Calculated properties

transition-state theory on rev-vdW-DF2//r2SCAN+rVV10 predicts that the reaction pyrrole → NC4H4* + H* (by N-H scission, opening one of the surface's Si-O bonds) on methylated amorphous SiO2 (a model of SiOCH), with 2.8 Si-CH3 and 1.4 OH per nm² (1.45 nm² cell, gas at 10 Pa) (remark: this method missed its lab check on sticking probabilities; one patch of a glass that a learned potential made; the product can fall back, so it assumes a further step that takes 1 s; the slab may have a lower form; with estimated vibrations) has a log10 of the net rate per site in s⁻¹, ignoring competing reactions (150 °C) of -26.5, a log10 of the net rate per site in s⁻¹, ignoring competing reactions (250 °C) of -24.0, a log10 of the net rate per site in s⁻¹, ignoring competing reactions (350 °C) of -22.3 and a log10 of the net rate per site in s⁻¹, ignoring competing reactions (450 °C) of -21.1.